Computed values

rev-vdW-DF2 predicts that SiMe3(NMe2) adsorbed on bare TiN(100) (coverage 0.86 per nm², intact) has a shortest bond from adsorbate N to surface Ti of 2.56 Å.
r2SCAN meta-GGA predicts that polar orthorhombic (Pca21) ZrO2 with La on 3.12% of the cation sites, Gd on 3.12% of the cation sites and compensating vacancies on 1.56% of the O sites (stress-free, one quasi-random Zr30LaGdO63 cell, uniform polarization reversal with the polar and spacer layers swapping roles) (remark: not checked against measurements) has a switching barrier of 36.6 meV per formula unit, an energy of the reversed state relative to the start, with the dopants left in place of 16.1 meV per formula unit and a spontaneous polarization (half the charge switched along c) of 45.2 μC/cm².